With HSE06 on r2SCAN geometries, we obtain for a Zn atom (bonded to 5 O; to 4 O without the defect; 3.69 Å from the defect) at an O vacancy (charge 0; the missing O was bonded to 1 In and 3 Zn; nearest metals Zn at 1.5 Å, Zn at 1.5 Å, In at 2.1 Å, Zn at 2.5 Å and Zn at 3.0 Å) in amorphous In-Zn oxide (In:Zn = 1:3) (remark: such values missed their lab check; a learned potential made the glass; it may ionize in a larger cell) a quadrupole coupling C_Q of ⁶⁷Zn of -17.9 MHz.
Calculations on a Zn atom (bonded to 4 O at 1.93 to 2.03 Å) (the higher in coupling of 2 such) in a-Ga-Zn-O (cation ratio Ga:Zn = 1:1) (defect-free, melt-quenched sample 4) with LAK on r2SCAN geometries (remark: such values missed their lab check; a learned potential made the glass) yield a quadrupole coupling C_Q of ⁶⁷Zn of 16.6 MHz.
Calculations on a Zn atom (bonded to 4 O; 3.21 Å from the defect) at interstitial H (charge -1; as H on metal; nearest metals Ga at 1.6 Å, Zn at 1.8 Å, Ga at 2.9 Å, Ga at 3.2 Å and Zn at 3.2 Å) in a-Ga-Zn-O (cation ratio Ga:Zn = 2:1) with DFT (r2SCAN) (remark: such values missed their lab check; a learned potential made the glass; usually not the lowest form at this charge) yield a quadrupole coupling C_Q of ⁶⁷Zn of -16.7 MHz and a field-gradient asymmetry η of 0.76.
With LAK on r2SCAN geometries, we obtain for a Zn atom (neighbours O at 1.85, 1.86 and 1.99 Å; nearest metal Zn at 2.86 Å; 1.99 Å from the defect) at an O vacancy (charge +2; the missing O was bonded to 3 In and 1 Zn; nearest metals Zn at 2.0 Å, In at 2.2 Å, In at 2.6 Å, Zn at 2.8 Å and In at 3.2 Å) in a-In–Ga–Zn–O with cation ratio In:Ga:Zn = 2:1:2 (remark: such values missed their lab check; a learned potential made the glass) a quadrupole coupling C_Q of ⁶⁷Zn of 52.8 MHz and a field-gradient asymmetry η of 0.57.
Calculations on a Zn atom (bonded to 4 O; 3.36 Å from the defect) at an O vacancy holding one H (charge -1; as H on metal; the missing O was bonded to 4 Zn; nearest metals Zn at 1.7 Å, Zn at 1.8 Å, Zn at 1.9 Å, Zn at 2.1 Å and Zn at 3.2 Å) in a-In-Zn-O (cation ratio In:Zn = 1:5) with LAK on r2SCAN geometries (remark: such values missed their lab check; a learned potential made the glass; it may ionize in a larger cell; metals trap two of the electrons, and in HSE06 such forms are almost never as stable as charge +1) yield a quadrupole coupling C_Q of ⁶⁷Zn of 27.3 MHz.
Calculations on a Zn atom (bonded to 5 O at 1.95 to 2.36 Å) in a-In-Zn-O (cation ratio In:Zn = 2:1) (defect-free, melt-quenched sample 5) with r2SCAN with semicore states (remark: such values missed their lab check; a learned potential made the glass) yield a quadrupole coupling C_Q of ⁶⁷Zn of -16.6 MHz.
With DFT (r2SCAN), we obtain for a Zn atom (bonded to 5 O; 2.46 Å from the defect) at interstitial H (charge +1; as a hydroxyl; nearest metals Ga at 2.2 Å, Ga at 2.4 Å, Zn at 2.5 Å, In at 3.0 Å and In at 3.0 Å) in a-In–Ga–Zn–O with cation ratio In:Ga:Zn = 3:2:1 (remark: such values missed their lab check; a learned potential made the glass) a quadrupole coupling C_Q of ⁶⁷Zn of -11.1 MHz and a field-gradient asymmetry η of 0.18.
Calculations on a Zn atom (bonded to 5 O; 3.98 Å from the defect) at an O vacancy holding two H (charge 0; as two H on metals; the missing O was bonded to 4 Zn; nearest metals Zn at 1.9 Å, Zn at 1.9 Å, Zn at 1.9 Å, Zn at 2.2 Å and Ga at 3.5 Å) in a-In–Ga–Zn–O with cation ratio In:Ga:Zn = 5:1:6 with DFT (r2SCAN) (remark: such values missed their lab check; a learned potential made the glass; the sign means little, as η is near 1) yield a quadrupole coupling C_Q of ⁶⁷Zn of -19.0 MHz and a field-gradient asymmetry η of 1.
Calculations on a Zn atom (bonded to 4 O; 3.99 Å from the defect) at an O vacancy with one H 2.6 Å away (charge -1; as H on metal; the missing O was bonded to 2 In and 1 Zn; the metals nearest to the vacant site are Zn at 1.7 Å, In at 1.7 Å, In at 1.9 Å, In at 3.2 Å and Zn at 3.7 Å) in amorphous In-Zn oxide (In:Zn = 1:2) with DFT (r2SCAN) (remark: such values missed their lab check; a learned potential made the glass; metals trap two of the electrons, and in HSE06 such forms are almost never as stable as charge +1) yield a quadrupole coupling C_Q of ⁶⁷Zn of 18.2 MHz and a field-gradient asymmetry η of 0.18.
With DFT (r2SCAN), we obtain for a Zn atom (bonded to 5 O; to 4 O without the defect; 3.73 Å from the defect) at an O vacancy with one H 2.9 Å away (charge -1; as H on metal; the missing O was bonded to 3 Ga; the metals nearest to the vacant site are Ga at 1.5 Å, Ga at 1.6 Å, Ga at 2.1 Å, Ga at 3.1 Å and Ga at 3.5 Å) in amorphous Ga-Zn oxide (Ga:Zn = 5:1) (remark: such values missed their lab check; a learned potential made the glass; metals trap two of the electrons) a quadrupole coupling C_Q of ⁶⁷Zn of 12.1 MHz and a field-gradient asymmetry η of 0.68.
With LAK on r2SCAN geometries, we obtain for a Zn atom (bonded to 4 O; 3.11 Å from the defect) at interstitial H (charge +1; as a hydroxyl; nearest metals In at 2.5 Å, In at 2.7 Å, In at 2.8 Å, Zn at 2.9 Å and Zn at 3.1 Å) in amorphous In-Ga-Zn oxide (In:Ga:Zn = 2:1:3) (remark: such values missed their lab check; a learned potential made the glass) a quadrupole coupling C_Q of ⁶⁷Zn of 17.6 MHz.
Calculations on a Zn atom (bonded to 4 O; 3.93 Å from the defect) at an O vacancy holding one H (charge -1; as H on metal; the missing O was bonded to 2 In and 2 Zn; nearest metals In at 1.6 Å, In at 2.0 Å, Zn at 2.1 Å, Zn at 3.2 Å and Zn at 3.5 Å) in a-In–Ga–Zn–O with cation ratio In:Ga:Zn = 5:1:3 with DFT (r2SCAN) (remark: such values missed their lab check; a learned potential made the glass; metals trap two of the electrons, and in HSE06 such forms are almost never as stable as charge +1) yield a quadrupole coupling C_Q of ⁶⁷Zn of 27.5 MHz and a field-gradient asymmetry η of 0.80.
With r2SCAN with semicore states, we obtain for a Zn atom (bonded to 4 O at 1.94 to 2.06 Å) (the lower in coupling of 2 such) in a-Ga-Zn-O (cation ratio Ga:Zn = 1:5) (defect-free, melt-quenched sample 4) (remark: such values missed their lab check; a learned potential made the glass; the sign means little, as η is near 1) a quadrupole coupling C_Q of ⁶⁷Zn of -18.3 MHz.
With r2SCAN with semicore states, we obtain for a Zn atom (bonded to 4 O at 1.92 to 2.08 Å) in a-In–Ga–Zn–O with cation ratio In:Ga:Zn = 1:3:6 (defect-free, melt-quenched sample 6) (remark: such values missed their lab check; a learned potential made the glass) a quadrupole coupling C_Q of ⁶⁷Zn of -25.1 MHz.
With HSE06 on r2SCAN geometries, we obtain for a Zn atom (bonded to 4 O; 2.04 Å from the defect) at an O vacancy (charge +2; the missing O was bonded to 4 Zn; nearest metals Zn at 1.9 Å, Zn at 2.0 Å, Zn at 2.2 Å, Zn at 2.5 Å and Zn at 3.4 Å) in a-In–Ga–Zn–O with cation ratio In:Ga:Zn = 1:1:4 (remark: such values missed their lab check; a learned potential made the glass; includes a lasting rearrangement of the glass) a quadrupole coupling C_Q of ⁶⁷Zn of 29.7 MHz.
With HSE06 on r2SCAN geometries, we obtain for a Zn atom (bonded to 4 O; 3.90 Å from the defect) at an O vacancy (charge 0; the missing O was bonded to 2 In and 2 Zn; nearest metals In at 1.9 Å, In at 1.9 Å, Zn at 2.2 Å, Zn at 2.3 Å and Ga at 3.4 Å) in amorphous InGaZnO₄ quenched at 3 K/ps (remark: such values missed their lab check; a learned potential made the glass; the sign means little, as η is near 1) a quadrupole coupling C_Q of ⁶⁷Zn of 15.3 MHz.
With LAK on r2SCAN geometries, we obtain for a Zn atom (bonded to 4 O; 3.84 Å from the defect) at an O vacancy holding one H (charge -1; as H on metal; the missing O was bonded to 4 In; nearest metals In at 1.9 Å, In at 2.0 Å, In at 2.3 Å, In at 2.9 Å and Zn at 3.7 Å) in a-In-Zn-O (cation ratio In:Zn = 5:1) (remark: such values missed their lab check; a learned potential made the glass; it may ionize in a larger cell; metals trap two of the electrons, and in HSE06 such forms are almost never as stable as charge +1) a quadrupole coupling C_Q of ⁶⁷Zn of 24.1 MHz.
Calculations on a Zn atom (bonded to 4 O; 3.31 Å from the defect) at an O vacancy (charge 0; the missing O was bonded to 1 Ga and 3 Zn; nearest metals Ga at 1.4 Å, Zn at 1.6 Å, Zn at 2.2 Å, Zn at 2.3 Å and Zn at 3.2 Å) in a-Ga-Zn-O (cation ratio Ga:Zn = 1:2) with HSE06 on r2SCAN geometries (remark: such values missed their lab check; a learned potential made the glass; the sign means little, as η is near 1) yield a quadrupole coupling C_Q of ⁶⁷Zn of -33.0 MHz.
Calculations on a Zn atom (bonded to 4 O at 1.91 to 2.09 Å) in a-In–Ga–Zn–O with cation ratio In:Ga:Zn = 3:1:1 (defect-free, melt-quenched sample 8) with LAK on r2SCAN geometries (remark: such values missed their lab check; a learned potential made the glass) yield a quadrupole coupling C_Q of ⁶⁷Zn of 29.8 MHz.
Calculations on a Zn atom (bonded to 5 O; to 4 O without the defect; 2.62 Å from the defect) at interstitial H (charge +1; as a hydroxyl; nearest metals Zn at 2.5 Å, Zn at 2.6 Å, Zn at 2.6 Å, In at 2.6 Å and In at 2.8 Å) in a-In-Zn-O (cation ratio In:Zn = 1:1) with LAK on r2SCAN geometries (remark: such values missed their lab check; a learned potential made the glass) yield a quadrupole coupling C_Q of ⁶⁷Zn of 13.4 MHz.
With LAK on r2SCAN geometries, we obtain for a Zn atom (bonded to 4 O; 3.99 Å from the defect) at interstitial H (charge -1; as a hydroxyl; nearest metals Zn at 2.4 Å, Zn at 2.5 Å, Ga at 2.9 Å, Ga at 3.2 Å and In at 3.3 Å) in a-In–Ga–Zn–O with cation ratio In:Ga:Zn = 3:1:2 (remark: such values missed their lab check; a learned potential made the glass; it may ionize in a larger cell; metals trap two of the electrons, and in HSE06 such forms are almost never as stable as charge +1; includes a lasting rearrangement of the glass; the sign means little, as η is near 1) a quadrupole coupling C_Q of ⁶⁷Zn of -18.7 MHz.
With DFT (r2SCAN), we obtain for a Zn atom (bonded to 4 O; 3.00 Å from the defect) at an O vacancy holding one H (charge -1; as H on metal; the missing O was bonded to 1 In and 2 Ga; nearest metals Ga at 1.7 Å, In at 1.8 Å, Ga at 2.1 Å, Ga at 3.0 Å and Ga at 3.5 Å) in a-In–Ga–Zn–O with cation ratio In:Ga:Zn = 2:3:1 (remark: such values missed their lab check; a learned potential made the glass; the structure isn't a minimum in HSE06; metals trap two of the electrons, and in HSE06 such forms are almost never as stable as charge +1; includes a lasting rearrangement of the glass) a quadrupole coupling C_Q of ⁶⁷Zn of 23.4 MHz and a field-gradient asymmetry η of 0.56.
Calculations on a Zn atom (bonded to 4 O; 2.15 Å from the defect) at an O vacancy with one H 3.1 Å away (charge -1; as H on metal; the missing O was bonded to 1 Ga and 2 Zn; the metals nearest to the vacant site are Zn at 1.6 Å, Ga at 1.6 Å, Zn at 2.2 Å, Zn at 2.6 Å and In at 3.3 Å) in amorphous In-Ga-Zn oxide (In:Ga:Zn = 2:1:1) with LAK on r2SCAN geometries (remark: such values missed their lab check; a learned potential made the glass; the structure isn't a minimum in HSE06; it may ionize in a larger cell; metals trap two of the electrons, and in HSE06 such forms are almost never as stable as charge +1) yield a quadrupole coupling C_Q of ⁶⁷Zn of -27.8 MHz.
Calculations on a Zn atom (bonded to 4 O; 3.07 Å from the defect) at an O vacancy with one H 2.6 Å away (charge -1; as H on metal; the missing O was bonded to 3 In and 1 Zn; the metals nearest to the vacant site are Ga at 1.7 Å, In at 1.7 Å, In at 2.5 Å, In at 2.9 Å and Zn at 3.2 Å) in amorphous In-Ga-Zn oxide (In:Ga:Zn = 4:1:1) with LAK on r2SCAN geometries (remark: such values missed their lab check; a learned potential made the glass; metals trap two of the electrons, and in HSE06 such forms are almost never as stable as charge +1) yield a quadrupole coupling C_Q of ⁶⁷Zn of -13.8 MHz.